## ordered Ba0.75Sr0.25NiO2 (space group Imm2, no. 44), +1% uniaxial strain along [001]
PET-OMat-S (machine-learned potential) results
cell volume per atom: 15.9 Å³ per atom